When cubic K2MnCl4 (potassium tetrachloromanganate(II)) (Fd-3m) is calculated with r2SCAN+U+rVV10 (remark: the magnetic order is undecided), the largest atom-resolved magnetic moment is 4.37 Bohr magnetons, the μ_0M_s is 0.00 T and the energy of the lowest non-ferromagnetic order relative to the ferromagnetic state is 0.0 meV per magnetic atom.

We ran r2SCAN+U on monoclinic B2 Mn1 O4 (Pc) and found that its largest atom-resolved magnetic moment is 4.14 Bohr magnetons, its μ_0M_s is 0.00 T and its energy of the lowest non-ferromagnetic order relative to the ferromagnetic state is -15 meV per magnetic atom.

We ran r2SCAN+U on LiGaCr4O8 (F-43m) and found that its largest atom-resolved magnetic moment is 2.39 Bohr magnetons, its μ_0M_s is 0.00 T and its energy of the lowest non-ferromagnetic order relative to the ferromagnetic state is -38 meV per magnetic atom.

We ran DFT-r2SCAN on orthorhombic C3 Co2 Li1 Lu3 (Cccm) and found that its largest atom-resolved magnetic moment is 1.36 Bohr magnetons, its μ_0M_s is 0.00 T, its magnitude of the spin polarisation of the Fermi-level density of states is 0.0 % and its energy of the lowest non-ferromagnetic order relative to the ferromagnetic state is -137 meV per magnetic atom.